First-principles data

Task: estimate the BEEF-vdW on rev-vdW-DF2 geometries result for an ordered monolayer of the thiol C8H18S (R-SH → RS* + H*, R = octyl, H* on a surface anion) on (-111) face of bare monoclinic HfO2 (4.58 molecules per nm², 2 per cell) (remark: not checked against measurements; protons moved, so the layer isn't quite the equation's product).
Answer: energy change per molecule on reaction of the gas with the uncoated surface (negative if energy is released) -1.08 eV

Task: estimate the rev-vdW-DF2 result for an ordered monolayer of the phosphonic acid C18H39O3P (R-PO(OH)2 → RPO3* + H2, R = octadecyl) on bare Cu(100) substrate (3.94 molecules per nm², 1 per cell) (remark: not checked against measurements).
Answer: energy change per molecule on reaction of the gas with the uncoated surface (negative if energy is released) -2.69 eV, grafting energy per unit area from the vapour onto the ungrafted surface (negative = favourable) -10.6 eV/nm² and bare-surface work function Φ_0 4.82 eV

Q: What does r2SCAN+rVV10 on rev-vdW-DF2 geometries give for an ordered monolayer of the alcohol C12H26O (R-OH → RO* + ½ H2, R = dodecyl) on bare Mo(110) substrate (4.77 molecules per nm², 1 per cell) (remark: not checked against measurements)?
A: The energy change per molecule on reaction of the gas with the uncoated surface (negative if energy is released) is -2.67 eV and the bare-surface work function Φ_0 is 4.76 eV.

Q: What does rev-vdW-DF2 give for an ordered monolayer of the silanetriol C11H26O4Si (O-H* + R-Si(OH)3 → O-Si(OH)2R* + H2O, R = 11-hydroxyundecyl) on hydroxylated α-Al2O3(0001) surface with 15.3 bridging OH groups per nm² (5.11 molecules per nm², 1 per cell) (remark: not checked against measurements; the silanes aren't cross-linked)?
A: The energy change per molecule on reaction of the gas with the uncoated surface (negative if energy is released) is -0.87 eV and the grafting energy per unit area from the vapour onto the ungrafted surface (negative = favourable) is -4.4 eV/nm².

Q: What does r2SCAN+rVV10 on rev-vdW-DF2 geometries give for an ordered monolayer of the thiol C12H26S (R-SH → RS* + H*, R = dodecyl, H* on a surface anion) on bare rutile TiO2(110) (5.23 molecules per nm², 2 per cell) (remark: not checked against measurements; sensitive to the slab's thickness; not every molecule is bonded to the surface; protons moved, so the layer isn't quite the equation's product)?
A: The energy change per molecule on reaction of the gas with the uncoated surface (negative if energy is released) is -1.62 eV.

Task: estimate the rev-vdW-DF2 result for an ordered monolayer of the phosphonic acid C8H19O3P (R-PO(OH)2 → RPO3* + H2, R = octyl) on bare W(110) substrate (3.54 molecules per nm², 1 per cell) (remark: not checked against measurements).
Answer: energy change per molecule on reaction of the gas with the uncoated surface (negative if energy is released) -3.89 eV, grafting energy per unit area from the vapour onto the ungrafted surface (negative = favourable) -13.8 eV/nm² and bare-surface work function Φ_0 5.07 eV

Q: What does r2SCAN+rVV10 on rev-vdW-DF2 geometries give for an ordered monolayer of the thiol C12H23F3S (R-SH → RS* + ½ H2, R = 12,12,12-trifluorododecyl) on bare Co(0001) substrate (4.76 molecules per nm², 1 per cell) (remark: not checked against measurements)?
A: The energy change per molecule on reaction of the gas with the uncoated surface (negative if energy is released) is -2.70 eV and the bare-surface work function Φ_0 is 5.09 eV.

Q: What does BEEF-vdW on rev-vdW-DF2 geometries give for an ordered monolayer of the amine C12H27N (R-NH2 → RNH2*, R = dodecyl) on bare Cu2O(111) (4.84 molecules per nm², 3 per cell) (remark: not checked against measurements; a non-stoichiometric surface may be more stable; not every molecule is bonded to the surface; includes a rearrangement of the surface)?
A: The energy change per molecule on reaction of the gas with the uncoated surface (negative if energy is released) is -1.76 eV.